Calculated properties

Q: What does harmonic transition-state theory on r²SCAN+rVV10//rev-vdW-DF2 give for the reaction TiF4* + H* → TiF3* + HF* on N/Ti-terminated TiN(100) (remark: the same calculation in rev-vdW-DF2 missed its lab check on barriers; freeing the products takes more than this barrier; a reactant or product has no intact minimum)?
A: The 200 °C forward rate constant per site at unit coverages, log10(k/s⁻¹) is -14.3, the 300 °C forward rate constant per site at unit coverages, log10(k/s⁻¹) is -9.4 and the 400 °C forward rate constant per site at unit coverages, log10(k/s⁻¹) is -6.0.

Task: estimate the harmonic transition-state theory on r²SCAN+rVV10//rev-vdW-DF2 result for the reaction SiC* → C* + Si* on Al-terminated γ-TiAl(110) (remark: the same calculation in rev-vdW-DF2 missed its lab check on barriers; the slab's lower magnetic state isn't used).
Answer: log10 of the rate constant of the forward reaction in s⁻¹ at 200 °C 5.0, log10 of the rate constant of the forward reaction in s⁻¹ at 300 °C 6.3, log10 of the rate constant of the forward reaction in s⁻¹ at 400 °C 7.3 and lg(k_rev/s⁻¹) at 300 °C, site-normalised, unit coverages 10.5

Q: What does harmonic transition-state theory on r²SCAN+rVV10//rev-vdW-DF2 give for the surface reaction CH3C(C)C(CH2)CH3(ads) + O(ads) → CH3C(C)C(CH)CH3(ads) + OH(ads) on Ru(0001) (remark: the same calculation in rev-vdW-DF2 missed its lab check on barriers)?
A: The 200 °C forward rate constant per site at unit coverages, log10(k/s⁻¹) is -1.5, the 300 °C forward rate constant per site at unit coverages, log10(k/s⁻¹) is 1.2, the 400 °C forward rate constant per site at unit coverages, log10(k/s⁻¹) is 3.0 and the lg(k_rev/s⁻¹) at 300 °C, site-normalised, unit coverages is 1.9.

Q: What does harmonic transition-state theory on rev-vdW-DF2 give for the surface reaction SiF2N(CH3)2(ad) → N(CH3)2(ad) + SiF2(ad) on Si-terminated MoSi2(10-11) (hexagonal phase) (remark: this method missed its lab check on barriers)?
A: The log10 of the rate constant of the forward reaction in s⁻¹ at 200 °C is 6.0, the log10 of the rate constant of the forward reaction in s⁻¹ at 300 °C is 7.3, the log10 of the rate constant of the forward reaction in s⁻¹ at 400 °C is 8.2 and the lg(k_rev/s⁻¹) at 300 °C, site-normalised, unit coverages is 6.9.

Task: estimate the harmonic transition-state theory on rev-vdW-DF2 result for the TiI4(a) → TiI3(a) + I(a) step on the C49-TiSi2(021) slab terminated by Si (bulk cell with a < c < b) (remark: this method missed its lab check on barriers; the surface itself rearranges; the saddle has no imaginary mode on a rigid slab; it probably has a faster way to split).
Answer: log10 of the rate constant of the forward reaction in s⁻¹ at 200 °C 12.6, log10 of the rate constant of the forward reaction in s⁻¹ at 300 °C 12.7 and log10 of the rate constant of the forward reaction in s⁻¹ at 400 °C 12.7

Task: estimate the harmonic transition-state theory on rev-vdW-DF2 result for the reaction AlH(N(CH3)2)2* → AlH(N(CH3)2)* + N(CH3)2* on Al/Sc-terminated Al3Sc(111) (remark: this method missed its lab check on barriers).
Answer: log10 of the rate constant of the forward reaction in s⁻¹ at 200 °C 6.1, log10 of the rate constant of the forward reaction in s⁻¹ at 300 °C 7.3, log10 of the rate constant of the forward reaction in s⁻¹ at 400 °C 8.2, lg(k_rev/s⁻¹) at 300 °C, site-normalised, unit coverages 8.7 and log10 of the reaction probability per gas-surface collision at 300 °C 0.0

Q: What does harmonic transition-state theory on r²SCAN+rVV10//rev-vdW-DF2 give for Rh(C2H5)F5(ads) → RhF5(ads) + C2H5(ads) on Rh(111) (remark: the same calculation in rev-vdW-DF2 missed its lab check on barriers; the energy of spin polarization is rev-vdW-DF2's; may be too high, as its change with spin is borrowed; a much lower path may exist; the slab's lower magnetic state isn't used)?
A: The log10 of the rate constant of the forward reaction in s⁻¹ at 200 °C is 0.6, the log10 of the rate constant of the forward reaction in s⁻¹ at 300 °C is 2.6 and the log10 of the rate constant of the forward reaction in s⁻¹ at 400 °C is 4.1.

Task: estimate the harmonic transition-state theory on r²SCAN+rVV10//rev-vdW-DF2 result for the formation of Mo(NH)* and F* from Mo(NH)F* on the Mo/N-terminated β-Mo2N(001) slab (remark: the same calculation in rev-vdW-DF2 missed its lab check on barriers).
Answer: log10 of the rate constant of the forward reaction in s⁻¹ at 200 °C -0.9, log10 of the rate constant of the forward reaction in s⁻¹ at 300 °C 1.5 and log10 of the rate constant of the forward reaction in s⁻¹ at 400 °C 3.2

Q: What does harmonic transition-state theory on r²SCAN+rVV10//rev-vdW-DF2 give for the reaction iPr-dad* → CH3CH(CH3)NCHCNCH(CH3)CH3* + H* on Si-terminated NiSi2(111) (iPr-dad: 1,4-diisopropyl-1,4-diazabutadiene) (remark: the same calculation in rev-vdW-DF2 missed its lab check on barriers)?
A: The log10 of the rate constant of the forward reaction in s⁻¹ at 200 °C is 2.1, the log10 of the rate constant of the forward reaction in s⁻¹ at 300 °C is 4.0, the log10 of the rate constant of the forward reaction in s⁻¹ at 400 °C is 5.4, the lg(k_rev/s⁻¹) at 300 °C, site-normalised, unit coverages is 7.0 and the log10 of the reaction probability per gas-surface collision at 300 °C is 0.0.

Q: What does harmonic transition-state theory on optB88-vdW//rev-vdW-DF2 give for surface decomposition of Hf(NH)* to Hf* + NH* on the mixed Hf/N termination of HfN(100) (remark: the same calculation in rev-vdW-DF2 missed its lab check on barriers; the program warned about an electronic state)?
A: The log10 of the rate constant of the forward reaction in s⁻¹ at 200 °C is -12.0, the log10 of the rate constant of the forward reaction in s⁻¹ at 300 °C is -7.8, the log10 of the rate constant of the forward reaction in s⁻¹ at 400 °C is -4.8 and the lg(k_rev/s⁻¹) at 300 °C, site-normalised, unit coverages is 10.1.

Q: What does harmonic transition-state theory on r²SCAN+rVV10//rev-vdW-DF2 give for Zn–F bond scission of ZnF* to Zn* + F* over W(110) (remark: the same calculation in rev-vdW-DF2 missed its lab check on barriers)?
A: The log10 of the rate constant of the forward reaction in s⁻¹ at 200 °C is 10.7, the log10 of the rate constant of the forward reaction in s⁻¹ at 300 °C is 11.0, the log10 of the rate constant of the forward reaction in s⁻¹ at 400 °C is 11.2 and the lg(k_rev/s⁻¹) at 300 °C, site-normalised, unit coverages is 8.6.

Task: estimate the harmonic transition-state theory on r²SCAN+rVV10//rev-vdW-DF2 result for the CH2NH* → CHNH* + H* step on ruthenium/silicon-terminated CsCl-type RuSi(110) (remark: the same calculation in rev-vdW-DF2 missed its lab check on barriers).
Answer: log10 of the rate constant of the forward reaction in s⁻¹ at 200 °C 7.2, log10 of the rate constant of the forward reaction in s⁻¹ at 300 °C 8.3, log10 of the rate constant of the forward reaction in s⁻¹ at 400 °C 9.1, lg(k_rev/s⁻¹) at 300 °C, site-normalised, unit coverages 8.5 and log10 of the reaction probability per gas-surface collision at 300 °C 0.0

Q: What does harmonic transition-state theory on r²SCAN+rVV10//rev-vdW-DF2 give for the dissociation step *CCCHCHCC → *CCHCHCC + *C on the (110) facet of NiAl terminated by both Al and Ni (remark: the same calculation in rev-vdW-DF2 missed its lab check on barriers)?
A: The log10 of the rate constant of the forward reaction in s⁻¹ at 200 °C is -7.2, the log10 of the rate constant of the forward reaction in s⁻¹ at 300 °C is -3.7, the log10 of the rate constant of the forward reaction in s⁻¹ at 400 °C is -1.3 and the lg(k_rev/s⁻¹) at 300 °C, site-normalised, unit coverages is 1.0.

Task: estimate the harmonic transition-state theory on RPBE//rev-vdW-DF2 result for CH3NCH* → CH3N* + CH* on Al-terminated Al3Ta(110).
Answer: log10 of the rate constant of the forward reaction in s⁻¹ at 200 °C 0.3, log10 of the rate constant of the forward reaction in s⁻¹ at 300 °C 2.5, log10 of the rate constant of the forward reaction in s⁻¹ at 400 °C 4.0 and lg(k_rev/s⁻¹) at 300 °C, site-normalised, unit coverages 0.7

Task: estimate the harmonic transition-state theory on RPBE//rev-vdW-DF2 result for *MoI2 → *MoI + *I over Mo(321) (remark: DFT didn't follow the whole path).
Answer: log10 of the rate constant of the forward reaction in s⁻¹ at 200 °C 9.5, log10 of the rate constant of the forward reaction in s⁻¹ at 300 °C 10.0, log10 of the rate constant of the forward reaction in s⁻¹ at 400 °C 10.3 and lg(k_rev/s⁻¹) at 300 °C, site-normalised, unit coverages 10.0

Q: What does harmonic transition-state theory on optB88-vdW//rev-vdW-DF2 give for c-[CH(O)CHCH2CHCHCH]* + O* → c-[CCH(O)CHCH2CHCH]* + OH* on Ir(211) (remark: the same calculation in rev-vdW-DF2 missed its lab check on barriers)?
A: The 200 °C forward rate constant per site at unit coverages, log10(k/s⁻¹) is -2.7, the 300 °C forward rate constant per site at unit coverages, log10(k/s⁻¹) is 0.1, the 400 °C forward rate constant per site at unit coverages, log10(k/s⁻¹) is 2.0 and the lg(k_rev/s⁻¹) at 300 °C, site-normalised, unit coverages is 4.2.